## NiIr3 [P4/mmm]
PET-OMat-S (machine-learned potential) results
E_form: 0.0 eV per atom